C10H12BrNO3S [P21] / r²SCAN+rVV10 / bulk modulus: 12 GPa
SbPF6 [Pm] / r²SCAN+rVV10 / bulk modulus: 16 GPa
GaPt6Ba2As [#166] / DFT (r2SCAN) / bulk modulus: 114 GPa
Ni12Nd2P7 [#174] / DFT (r2SCAN) / bulk modulus: 176 GPa
InNi2BiO6 [#146] / r²SCAN+U / bulk modulus: 165 GPa
AlPt5Si [#123] / DFT (r2SCAN) / bulk modulus: 237 GPa
Al7Au3Nd [#167] / DFT (r2SCAN) / bulk modulus: 111 GPa
C8H15Cl3HgN2 [#9] / r²SCAN+rVV10 / bulk modulus: 11 GPa
ScZrGa [Fmmm] / DFT (r2SCAN) / bulk modulus: 89 GPa
La6BiSb5 [C2/m] / r²SCAN+rVV10 / bulk modulus: 56 GPa
ordered Sr0.75Ca0.25Pd2 [#160] / DFT (r2SCAN) / bulk modulus: 94 GPa
Al3Co4Fe [#123] / DFT (r2SCAN) / bulk modulus: 192 GPa